Simulation summary

Q: What does LAK on r2SCAN geometries give for a Ga atom (bonded to 4 O; 3.04 Å from the defect) at an O vacancy (charge +2; the missing O was bonded to 2 Ga and 2 Zn; nearest metals Ga at 2.2 Å, Ga at 2.4 Å, Zn at 2.5 Å, Zn at 2.7 Å and Ga at 3.0 Å) in amorphous Ga-Zn mixed oxide with a molar Ga-to-Zn ratio of 5:1 (remark: such values missed their lab check; a learned potential made the glass; includes a lasting rearrangement of the glass; the sign means little, as η is near 1)?
A: The ⁷¹Ga C_Q is 14.8 MHz.

Q: What does r2SCAN with semicore states give for a Ga atom (bonded to 4 O at 1.83 to 1.88 Å) in a-In–Ga–Zn–O with cation ratio In:Ga:Zn = 4:2:3 (defect-free, quenched sample 2) (remark: such values missed their lab check; a learned potential made the glass)?
A: The ⁷¹Ga C_Q is 7.0 MHz.

Q: What does DFT-r2SCAN give for a Ga atom (bonded to 4 O; 2.52 Å from the defect) at interstitial H (charge +1; as a hydroxyl; nearest metals Zn at 2.3 Å, Zn at 2.5 Å, Ga at 2.5 Å, In at 2.9 Å and Ga at 3.0 Å) in a-In–Ga–Zn–O with cation ratio In:Ga:Zn = 1:1:2 (remark: such values missed their lab check; a learned potential made the glass)?
A: The ⁷¹Ga C_Q is -18.4 MHz and the quadrupolar asymmetry is 0.87.

Q: What does LAK on r2SCAN geometries give for a Ga atom (bonded to 5 O; 3.99 Å from the defect) at interstitial H (charge -1; as H on metal; nearest metals Zn at 1.6 Å, In at 2.0 Å, In at 3.3 Å, Ga at 3.4 Å and In at 3.6 Å) in a-In–Ga–Zn–O with cation ratio In:Ga:Zn = 2:2:1 (remark: such values missed their lab check; a learned potential made the glass; usually not the lowest form at this charge; includes a lasting rearrangement of the glass)?
A: The ⁷¹Ga C_Q is -14.7 MHz.

Q: What does HSE06 on r2SCAN geometries give for a Ga atom (bonded to 4 O; 3.43 Å from the defect) at an O vacancy holding one H (charge +1; as H on metal; the missing O was bonded to 1 In, 1 Ga and 1 Zn; nearest metals Zn at 1.8 Å, In at 2.0 Å, Ga at 2.8 Å, Zn at 3.0 Å and Zn at 3.3 Å) in low-density a-InGaZnO4 model with ρ = 5.24 g·cm⁻³ (remark: such values missed their lab check; a learned potential made the glass; the structure isn't a minimum in HSE06)?
A: The ⁷¹Ga C_Q is -17.6 MHz.

Q: What does HSE06 on r2SCAN geometries give for a Ga atom (bonded to 5 O; 2.51 Å from the defect) at an O vacancy holding one H (charge +1; as H on metal; the missing O was bonded to 1 In, 1 Ga and 1 Zn; nearest metals Zn at 1.7 Å, In at 2.1 Å, Ga at 2.5 Å, Ga at 3.0 Å and Zn at 3.6 Å) in a-In–Ga–Zn–O with cation ratio In:Ga:Zn = 2:1:1 (remark: such values missed their lab check; a learned potential made the glass; includes a lasting rearrangement of the glass)?
A: The ⁷¹Ga C_Q is 11.9 MHz.

Task: estimate the LAK on r2SCAN geometries result for a Ga atom (bonded to 4 O; 4.00 Å from the defect) at interstitial H (charge -1; as H on metal; nearest metals Ga at 1.7 Å, In at 2.3 Å, Ga at 2.5 Å, In at 2.8 Å and In at 3.1 Å) in amorphous In-Ga oxide (In:Ga = 1:5) (remark: such values missed their lab check; a learned potential made the glass; usually not the lowest form at this charge).
Answer: ⁷¹Ga C_Q 10.0 MHz

Task: estimate the LAK on r2SCAN geometries result for a Ga atom (bonded to 5 O at 1.87 to 2.04 Å) in amorphous In-Ga-Zn oxide (In:Ga:Zn = 1:1:4) (defect-free, quenched sample 3) (remark: such values missed their lab check; a learned potential made the glass).
Answer: ⁷¹Ga C_Q -13.1 MHz

Task: estimate the DFT-r2SCAN result for a Ga atom (bonded to 4 O; 2.69 Å from the defect) at interstitial H (charge -1; as a hydroxyl; nearest metals Zn at 2.4 Å, Ga at 2.5 Å, Zn at 2.6 Å, Ga at 2.7 Å and Zn at 2.7 Å) in a-In–Ga–Zn–O with cation ratio In:Ga:Zn = 1:2:1 (remark: such values missed their lab check; a learned potential made the glass; it may ionize in a larger cell; metals trap two of the electrons, and in HSE06 such forms are almost never as stable as charge +1).
Answer: ⁷¹Ga C_Q -14.7 MHz and quadrupolar asymmetry 0.03

Task: estimate the DFT-r2SCAN result for a Ga atom (bonded to 4 O; 3.06 Å from the defect) at an O vacancy (charge +2; the missing O was bonded to 2 Ga and 2 Zn; nearest metals Ga at 2.5 Å, Zn at 2.6 Å, Zn at 3.0 Å, Ga at 3.1 Å and Zn at 3.1 Å) in amorphous Ga-Zn oxide (Ga:Zn = 1:1) (remark: such values missed their lab check; a learned potential made the glass).
Answer: ⁷¹Ga C_Q -24.2 MHz and quadrupolar asymmetry 0.15

Task: estimate the HSE06 on r2SCAN geometries result for a Ga atom (bonded to 4 O; 3.52 Å from the defect) at an O vacancy holding one H (charge +1; as H on metal; the missing O was bonded to 3 Ga; nearest metals Ga at 1.7 Å, Ga at 1.9 Å, Ga at 2.5 Å, Ga at 3.1 Å and Ga at 3.5 Å) in amorphous form of Ga2O3 (remark: such values missed their lab check; a learned potential made the glass).
Answer: ⁷¹Ga C_Q 36.1 MHz

Task: estimate the HSE06 on r2SCAN geometries result for a Ga atom (bonded to 4 O; 3.24 Å from the defect) at interstitial H (charge +1; as a hydroxyl; nearest metals In at 2.6 Å, Zn at 2.6 Å, In at 2.7 Å, In at 2.8 Å and Ga at 3.2 Å) in a-In–Ga–Zn–O with cation ratio In:Ga:Zn = 4:1:1 (remark: such values missed their lab check; a learned potential made the glass).
Answer: ⁷¹Ga C_Q -18.6 MHz

Task: estimate the LAK on r2SCAN geometries result for a Ga atom (bonded to 4 O; 3.67 Å from the defect) at an O vacancy holding one H (charge -1; as H on metal; the missing O was bonded to 3 Ga; nearest metals Ga at 1.4 Å, In at 2.1 Å, Zn at 2.4 Å, Ga at 3.3 Å and Ga at 3.4 Å) in a-In–Ga–Zn–O with cation ratio In:Ga:Zn = 1:3:2 (remark: such values missed their lab check; a learned potential made the glass; metals trap two of the electrons, and in HSE06 such forms are almost never as stable as charge +1).
Answer: ⁷¹Ga C_Q -17.3 MHz

Task: estimate the DFT-r2SCAN result for a Ga atom (bonded to 5 O; 3.11 Å from the defect) at an O vacancy (charge +2; the missing O was bonded to 3 In; nearest metals In at 2.1 Å, In at 2.4 Å, In at 2.5 Å, Ga at 3.1 Å and Zn at 3.5 Å) in a-In–Ga–Zn–O with cation ratio In:Ga:Zn = 5:1:3 (remark: such values missed their lab check; a learned potential made the glass).
Answer: ⁷¹Ga C_Q -11.1 MHz and quadrupolar asymmetry 0.24

Task: estimate the HSE06 on r2SCAN geometries result for a Ga atom (bonded to 4 O at 1.82 to 1.86 Å) (the higher in coupling of 2 such) in amorphous In-Ga oxide (In:Ga = 3:1) (defect-free, quenched sample 4) (remark: such values missed their lab check; a learned potential made the glass).
Answer: ⁷¹Ga C_Q 14.6 MHz

Task: estimate the HSE06 on r2SCAN geometries result for a Ga atom (with a share of the trapped electrons; neighbours O at 1.84 and 1.86 Å; nearest metal In at 2.76 Å; 2.09 Å from the defect) at an O vacancy holding one H (charge -1; as H on metal; the missing O was bonded to 1 In and 2 Ga; nearest metals Ga at 1.9 Å, Ga at 2.1 Å, In at 2.2 Å, In at 3.5 Å and Ga at 3.7 Å) in amorphous In-Ga mixed oxide with a molar In-to-Ga ratio of 1:1 (remark: such values missed their lab check; a learned potential made the glass; metals trap two of the electrons, and in HSE06 such forms are almost never as stable as charge +1).
Answer: ⁷¹Ga C_Q 54.1 MHz and quadrupolar asymmetry 0.32

Q: What does LAK on r2SCAN geometries give for a Ga atom (neighbours O at 1.81, 1.84, 1.86 and 1.91 Å; nearest metal Ga at 2.71 Å; 3.41 Å from the defect) at an O vacancy (charge +2; the missing O was bonded to 1 In and 2 Ga; nearest metals Ga at 2.1 Å, In at 2.1 Å, Ga at 2.2 Å, Ga at 2.6 Å and Ga at 3.4 Å) in amorphous In-Ga mixed oxide with a molar In-to-Ga ratio of 1:2 (remark: such values missed their lab check; a learned potential made the glass; includes a lasting rearrangement of the glass)?
A: The ⁷¹Ga C_Q is 29.5 MHz and the quadrupolar asymmetry is 0.28.

Task: estimate the r2SCAN with semicore states result for a Ga atom (bonded to 4 O at 1.83 to 1.97 Å) in amorphous In-Ga-Zn oxide (In:Ga:Zn = 2:1:2) (defect-free, quenched sample 3) (remark: such values missed their lab check; a learned potential made the glass).
Answer: ⁷¹Ga C_Q 28.5 MHz

Task: estimate the r2SCAN with semicore states result for a Ga atom (bonded to 4 O at 1.83 to 1.88 Å) in a-In–Ga–Zn–O with cation ratio In:Ga:Zn = 10:1:1 (defect-free, quenched sample 4) (remark: such values missed their lab check; a learned potential made the glass).
Answer: ⁷¹Ga C_Q -10.8 MHz

Q: What does DFT-r2SCAN give for a Ga atom (bonded to 5 O; 3.74 Å from the defect) at an O vacancy holding one H (charge -1; as H on metal; the missing O was bonded to 3 Ga; nearest metals Ga at 1.5 Å, Ga at 1.6 Å, Ga at 2.1 Å, Ga at 2.7 Å and Ga at 3.4 Å) in a-In–Ga–Zn–O with cation ratio In:Ga:Zn = 1:4:1 (remark: such values missed their lab check; a learned potential made the glass; metals trap two of the electrons, and in HSE06 such forms are almost never as stable as charge +1)?
A: The ⁷¹Ga C_Q is 16.2 MHz and the quadrupolar asymmetry is 0.46.